First-principles data

* beryllium gold oxide BeAu2O4 [No. 129], (001) surface: band alignment in G0W0 (on r2SCAN's bands) ionisation energy by G0W0 9.38 eV, electron affinity by G0W0 at the most stable face 6.23 eV
* beta-K2SO4-type dibarium silicate (010) surface: G0W0@r2SCAN, with the vacuum from r2SCAN ionisation energy by G0W0 6.99 eV, electron affinity by G0W0 -0.49 eV
* magnesium cadmium oxide Mg2CdO3 [No. 164], (10-12) surface: band alignment in G0W0 (on r2SCAN's bands) ionisation energy by G0W0 6.55 eV, electron affinity by G0W0 at the most stable face 2.12 eV
* lithium bismuth tantalum oxide Li2BiTaO6 [No. 146], (10-10) surface: band alignment in G0W0 (on r2SCAN's bands) (remark: from the mean of two faces 0.7 eV apart; a learned potential puts a cut that couldn't be used 0.31 J/m² lower) ionisation energy by G0W0 8.56 eV, electron affinity by G0W0 at the most stable face 5.42 eV
* potassium lead telluride K2Pb2Te3 [No. 15], (010) surface: band alignment in G0W0 (on r2SCAN's bands) (remark: about 1.2 eV less on a face of like energy) ionisation energy by G0W0 4.87 eV, electron affinity by G0W0 3.43 eV, margin for making oxygen at pH 7 by G0W0 -0.39 eV, limiting margin for splitting neutral water by G0W0 at the most stable face -0.39 eV
* tantalum molybdenum rhenium oxide Ta4Mo2Re2O23 [No. 155], (0001) surface: band alignment in G0W0 (on r2SCAN's bands) (remark: the crystal distorts in a learned potential) ionisation energy by G0W0 9.40 eV, electron affinity by G0W0 at the most stable face 7.10 eV
* La2MgN4Si (10-1) surface [No. 11]: band alignment in G0W0 (on r2SCAN's bands) ionisation energy by G0W0 3.67 eV, electron affinity by G0W0 1.55 eV
* WMoO6 [P21/c], (001) surface: band alignment in G0W0 (on r2SCAN's bands) ionisation energy by G0W0 9.19 eV, electron affinity by G0W0 at the most stable face 5.92 eV
* gallium aluminum nitride GaAl3N4 [No. 8], (10-1) surface: band alignment in G0W0 (on r2SCAN's bands) ionisation energy by G0W0 7.42 eV, electron affinity by G0W0 at the most stable face 1.88 eV
* lead gallium fluoride PbGaF7 [No. 14], (110) surface: band alignment in G0W0 (on r2SCAN's bands) ionisation energy by G0W0 13.37 eV, electron affinity by G0W0 at the most stable face 8.57 eV
* BCsP4Si3 (001) surface [No. 1]: band alignment in G0W0 (on r2SCAN's bands) ionisation energy by G0W0 2.27 eV, electron affinity by G0W0 at the most stable face -0.16 eV
* P3S6Tm4Y3 (2-1-12) surface [No. 157], against: TiO2: band alignment in G0W0 (on r2SCAN's bands) (remark: 4f levels left out) ionisation energy by G0W0 5.49 eV, electron affinity by G0W0 4.05 eV, barrier for holes from rutile TiO2 by G0W0 -2.67 eV, limiting barrier from rutile TiO2 by G0W0 -2.67 eV